Within RPBE, ordered Hf₀.₅Zr₀.₅O₂ [Pc] (remark: doubtful: it includes the strain energy of another functional's geometry) is found to have a formation energy of -3.25 eV per atom.

Within PBE, YPdC₂ [Amm2] is found to have a formation energy of -0.25 eV per atom.

Within PBEsol, ordered InSb₀.₅As₀.₅ [P-4m2] is found to have a formation energy of -0.11 eV per atom.

Within PBE, CaZrGa₂Pb₂ [Amm2] is found to have a formation energy of -0.24 eV per atom.

Within r2SCAN, ordered Sn₀.₅Si₀.₅O₂ [F222] (remark: doubtful: it includes the strain energy of another functional's geometry) is found to have a formation energy of -2.20 eV per atom.

IrCoNiSi₆ [Imm2] was studied in LDA, where its formation energy equals -0.56 eV per atom.

ZrCo6Ge3Si3 [P-6m2] was studied in PET-OMat-S (machine-learned potential), where its formation energy equals -0.49 eV per atom.

Cs₆Ba₃FeSb₄ [P6₃/mmc] was studied in PBE, where its formation energy equals -0.39 eV per atom.